According to r²SCAN, YMnCoB2 [No. 119] has a magnetic moment at the Y site of -0.06 Bohr magnetons, a magnetic moment at the Mn site of 2.10 Bohr magnetons, a magnetic moment at the Co site of 0.33 Bohr magnetons and a magnetic moment at the B site of -0.11 Bohr magnetons.

At the r²SCAN level, Co4Sn5 [No. 11] shows a D(EF) with spin-orbit interaction of 0.32 per eV per atom.

At the r²SCAN level, BaMg12 [I4/mmm] shows a principal component of the electric field gradient at the barium site of 3.27 ×10²¹ V/m², an EFG asymmetry parameter η at the Ba site of 0.00, a Ba quadrupolar coupling magnitude of 18.7 MHz and a highest-frequency Ba NQR line of 9.34 MHz.

At the r²SCAN level, Ti2MnIn [No. 123] shows an enthalpy of formation of -0.2 eV per atom.

According to r²SCAN, YPd2Zn2 [I4/mmm] has a ħω_p (intraband, unscreened) of 5.76 eV, a lowest of the three principal unscreened plasma energies of 5.33 eV, an energy of the lowest plasmon mode of 10.16 eV, a LSPR quality factor −ε′/ε″ (λ = 633 nm) of 1.2, a solar absorptance of an opaque sample of 29 % and a visible light transmittance of a 10 nm film of 41 %.

According to r²SCAN, BaSrMg2Sn2 [P-3m1] has a N_5d(EF) of Ba in states/(eV·Ba atom) of 0.18, a N_4d(EF) of Sr in states/(eV·Sr atom) of 0.11, a N_5s(EF) of Sn in states/(eV·Sn atom) of 0.004 and a N_5p(EF) of Sn in states/(eV·Sn atom) of 0.098.

According to r²SCAN, Sr3Mg4Au4 [Immm] has a σ_abs/V for a small spherical nanoparticle in water at λ = 400–700 nm of 28 μm²/μm³ and a σ_abs/V for a small spherical nanoparticle in water at λ = 700–1350 nm of 3.9 μm²/μm³.

According to r²SCAN, ScIrPtAl [No. 216] has an occupation n_3p per Al atom of 2.3 and an occupied Al 3p band centre relative to EF of -4.35 eV.

At the r2SCAN+rVV10 level, MgHg2Te3 [No. 9] shows a valence-band hole effective mass at an angle of 12° to the reciprocal axis a* of 0.52 mₑ, a hole band mass in a direction inclined at 12° to [001] of 0.64 mₑ and a hole effective mass along [010] of 0.73 mₑ.

According to r2SCAN shifted to the HSE06 gap, CaMg(TeO3)2 [C2/c] has a n (λ = 589 nm, E at 26° to a) of 1.84, a real part of the refractive index for E ∥ b at 589 nm of 1.86 and a refractive index at 52° from [001] at a wavelength of 589 nm of 1.95.

According to r²SCAN, TaRhGa2 [No. 123] has a reflectance at a wavelength of 450 nm of 47 %, a reflectance at a wavelength of 550 nm of 56 %, a reflectance at a wavelength of 633 nm of 56 % and a reflectance at a wavelength of 650 nm of 58 %.

According to r²SCAN, HfMnRuRh [No. 216] has a magnetization M of 0.0 μ_B/atom.

At the r2SCAN+rVV10 level, Ca2LaScSe4 [P2/m] shows a L* (CIELAB colour) of 40, an a* of 5, a color parameter b* of 0.00 and a C*ab of 5.

According to r2SCAN+rVV10, PaOCl [No. 166] has an effective mass of conduction electrons within the a–b plane of 2.2 mₑ and a conduction-band effective mass along c of 38 mₑ.

At the r²SCAN level, NaCuP2O7 [No. 9] shows a mean atomic volume of 13 Å³ per atom.

At the r²SCAN level, Sc6Ti7Ni16 [Fm-3m] shows a σ_abs/V for a small spherical nanoparticle in water at λ = 400–700 nm of 13 μm²/μm³ and a σ_abs/V for a small spherical nanoparticle in water at λ = 700–1350 nm of 5.0 μm²/μm³.